Simulation summary

Calculations on wurtzite MgTe (+1% (0001) biaxial strain) with DFT (PBE) yield a harmonic average of the effective mass of holes over crystal directions of 0.406 m₀, an elastic strain energy of 1.239 meV atom⁻¹ and a mean in-plane stress (negative in compression) of 0.584 GPa.
With GLLB-SC, we obtain for monoclinic ordered Ge0.25Si0.75 (space group P2/m, No. 10) (-1% uniaxial strain parallel to [100]) a harmonic average of the effective mass of holes over crystal directions of 0.226 m₀.
With DFT (PBEsol), we obtain for hexagonal AgNi4In (space group P-6m2, No. 187) (at the lattice parameters of AgCu4In) (remark: doubtful) an average DOS within approximately ±0.2 eV of the Fermi level of 0.956 states/eV per atom.
With DFT (PBEsol), we obtain for rhombohedral ordered Ta0.75Nb0.25Co2 (space group R3m, No. 160) (NSP calculation) a lattice parameter a of 4.693 Å, a c-axis length of 22.98 Å, a theoretical density of 12.58 g/cm3 and an average nearest-neighbor distance of 2.473 Å.